| Formula | Case | Functional | Remark | Result |
|---|---|---|---|---|
| cubic SrMg (110)/orthorhombic ScAlN2 (010) [wurtzite (10-10)] interface | - | r2SCAN+rVV10 | - | smallest cross-interface atomic separation 2.37 angstrom; interfacial dipole 1.43 eV |
| tetragonal Sr2Nb5O9 (001)/orthorhombic Si2N2O (010) interface | - | r2SCAN+rVV10 | - | smallest cross-interface atomic separation 1.64 angstrom; interfacial dipole -2.06 eV |
| amorphous Ti0.9Er0.1O1.95 on Si | - | dielectric-dependent PBE0 | a learned potential made the glass; this method failed its lab check; 4f levels left out | calculated forbidden gap width of the dielectric 4.869 eV |
| W in place of Mo at the interface of MoSi2(110) on Si(001) | 0.56×10¹⁴ per cm² | r2SCAN meta-GGA | an idealized interface; this method failed its lab check | interfacial segregation energy relative to bulk MoSi2 -0.03 eV; Δφ_Bn, doped minus clean interface 0.00 eV |